Computed values

Cs3GeI3Br2 (Amm2, orthorhombic), temperature: 400 / PET-MAD, by classical dynamics / mean linear thermal expansion coefficient from 300 to 400 K by molecular dynamics with a universal interatomic potential: 51.1 10⁻⁶/K